## In₃BP₄ (Imm2, No. 44)
r2SCAN meta-GGA results
formation energy: 0.1 eV per atom

## InAl₅P₃Sb₃ (P3m1, No. 156)
DFT (PBEsol) results
formation energy: -0.2 eV per atom

## Al₅Ga₂P₆As (R3m, No. 160)
r2SCAN meta-GGA results
remark: doubtful: it includes the strain energy of another functional's geometry
formation energy: -0.7 eV per atom

## LaMnP2 (R-3m)
HSE06 hybrid DFT results
remark: doubtful: it includes the strain energy of another functional's geometry
formation energy: -0.9 eV per atom

## Sb₄S₃ (R3̄m, No. 166)
DFT-LDA results
remark: doubtful: it includes the strain energy of another functional's geometry
formation energy: -0.3 eV per atom

## HfCuSn (P6₃mc, No. 186)
PET-OMat-S (machine-learned potential) results
formation energy: -0.3 eV per atom

## Hf₂Sn (I4/mcm, No. 140)
HSE06 hybrid DFT results
formation energy: -0.4 eV per atom

## GaAlPAs (Pmm2)
r2SCAN meta-GGA results
formation energy: -0.6 eV per atom

## NiSnCl6 (R-3)
r2SCAN meta-GGA results
formation energy: -1.0 eV per atom

## UCoP2 (I4/mmm)
DFT (PBEsol) results
formation energy: -0.9 eV per atom

## VPdPt (Fddd, No. 70)
PET-OMat-S (machine-learned potential) results
formation energy: -0.4 eV per atom

## Hf₂CoMg (F4̄3m, No. 216)
BEEF-vdW results
formation energy: 0.3 eV per atom

## BaRhBiO₆ (P3̄1c, No. 163)
DFT (PBEsol) results
formation energy: -1.3 eV per atom

## Al₂Ti₂O₇ (C2/c, No. 15)
SevenNet-l3i5 (machine-learned potential) results
remark: doubtful: it relaxed to a cell whose proportions differ from the given one's by over 8%
formation energy: -3.0 eV per atom

## HfVSe₃Te (Pm, No. 6)
HSE06 hybrid DFT results
remark: doubtful: it includes the strain energy of another functional's geometry
formation energy: -1.1 eV per atom

## HfTiTe₄ (C2/m, No. 12)
r2SCAN meta-GGA results
remark: doubtful: it includes the strain energy of another functional's geometry
formation energy: -0.9 eV per atom

## Nb3WC2N2 (P3m1)
HSE06 hybrid DFT results
remark: doubtful: it includes the strain energy of another functional's geometry
formation energy: -0.8 eV per atom

## MnFeCo2Si2 (Pmc21)
MACE-MPA-0 (machine-learned potential) results
formation energy: -0.4 eV per atom

## CaCu2ZnO4 (Pmmm)
DFT-LDA results
remark: doubtful: it includes the strain energy of another functional's geometry
formation energy: -1.5 eV per atom

## Li₅PSe (P4/mmm, No. 123)
DFT-LDA results
formation energy: -0.9 eV per atom

## Sn₄GePb₃ (P3m1, No. 156)
MACE-MPA-0 (machine-learned potential) results
formation energy: 0.1 eV per atom

## InAl3PAs3 (P3m1)
AM05 results
formation energy: -0.4 eV per atom

## BaNi₃Si (P4/nmm, No. 129)
SevenNet-0 (machine-learned potential) results
formation energy: -0.2 eV per atom

## CdGa2O4 (R3m)
SevenNet-0 (machine-learned potential) results
formation energy: -1.6 eV per atom
experimental value: CdGa2O4 (Fd-3m): formation enthalpy -1355 kJ/mol (298 K)

## ZrSeS (P4̄m2, No. 115)
r2SCAN meta-GGA results
formation energy: -1.7 eV per atom

## PtAu2AgIn2 (R3m)
PET-OMat-S (machine-learned potential) results
formation energy: -0.1 eV per atom

## C7H8N4Te (P21)
MACE-MPA-0+D3(BJ) (machine-learned potential) results
formation energy: -0.1 eV per atom

## antifluorite dimagnesium plumbide
DFT-LDA results
formation energy: -0.1 eV per atom
experimental value: formation enthalpy -52.72 kJ/mol (antifluorite, 300 K)

## Ba₄PBiO (I4mm, No. 107)
r2SCAN meta-GGA results
formation energy: -1.7 eV per atom

## Cs₂WBr₄I₂ (I4/mmm, No. 139)
SevenNet-l3i5 (machine-learned potential) results
formation energy: -1.1 eV per atom

## calcium subnitride (Ca₂N) (R3̄m, No. 166)
optB88-vdW results
remark: doubtful: it includes the strain energy of another functional's geometry
formation energy: -1.0 eV per atom

## C₉H₇N₃ (P1̄, No. 2)
HSE06+D3(BJ) results
formation energy: 0.1 eV per atom